DFT results

Cd$_5$S$_2$Se$_3$ (C2), neutral interstitial oxygen (O$_{i}$), 40-atom cell, from the pure elements / LDA (remark: doubtful: it includes the strain energy of another functional's geometry) / formation energy: -0.55 eV
Y2FeC2 (C2/m), (001) surface, 16.9 Å film / r²SCAN / surface energy γ: 1.94 J/m2
Pb5STe4 (C2/m), (010) surface, 9.0 Å film / rev-vdW-DF2 / ionisation energy: 4.60 eV
HfZr2AlC (Cmc21) / HSE / DOS near E$_F$ (about ±0.4 eV): 0.466 states/eV per atom
PdNi$_5$ (10$\bar{1}$0) surface (P$\bar{6}$2m), 7.5 Å film / PBEsol+DMFT / largest paramagnetic-state d-shell local moment at long times: 0.800 μB / max. d-shell μ$_{inst}$: 1.042 μB / quasi-particle mass in units of the bare band mass: 2.923
ScAlGe (100) surface (Cmcm), 5.9 Å film / r²SCAN (remark: doubtful) / DOS near E$_F$ (about ±0.2 eV): 0.523 states/eV per atom
HfTi$_4$S$_4$Se$_6$ (P3m1), antimony replacing titanium (Sb$_{Ti}$) (site 2 of 4), 25% Sb / LDA / DOS near E$_F$ (about ±0.4 eV): 0.403 states/eV per atom
Ga$_7$As$_6$Sb (Cm), neutral antimony-on-arsenic antisite (Sb$_{As}$) (site 5 of 6), 42-atom cell, from the pure elements / r²SCAN / formation energy: 0.62 eV
HfZr9Ga6O2 (C2/m), middle pair / r2SCAN+SOC / DOS near E$_F$ (about ±0.4 eV): 0.540 states/eV per atom
Mn$_3$Ni$_2$ (P4/mmm) / GGA-PBEsol (remark: doubtful) / DOS near E$_F$ (about ±0.2 eV): 0.860 states/eV per atom / degree of spin polarisation around E$_F$: -21.10 % / largest local spin magnetic moment μ$_{spin}$: 3.410 μB
Mg$_2$Cu$_3$P (P6$_3$/mmc), silver replacing magnesium (Ag$_{Mg}$), 1 in 12 / r²SCAN / unit cell dimension a: 4.977 Å / c-axis lattice parameter: 7.721 Å / mean distance between the dopant and its 16 nearest neighbours: 2.899 Å / per-atom volume change ΔV/V$_0$: -0.191 %
Sc2RuNi (P4/mmm), (110) surface, 9.0 Å film / HSE / DOS near E$_F$ (about ±0.2 eV): 0.546 states/eV per atom
2H-NiBaO₃, Pt-on-Ni substitution (Pt(Ni)), 1 in 6 / GW (G0W0 from HSE06) / calculated largest spacing between adjacent energy levels near the Fermi level: 3.746 eV / calculated electronic gap between occupied and empty levels: 3.746 eV
CaLaSi$_2$, (001) film, about 13 Å thick (on the ordered crystal's own axes), with Ge for the outermost Si / HSE / E$_{vac}$ − E$_F$: 3.74 eV
CdZn$_3$Te$_4$ (P$\bar{4}$m2), neutral interstitial hydrogen (H$_{i}$), 32-atom cell, from the pure elements / MACE-MPA-0 (machine-learned potential) / formation energy: 1.33 eV
EuPdP (P6$_3$/mmc) / MACE-MPA-0 (machine-learned potential) / mean atomic volume: 20.8 A^3/atom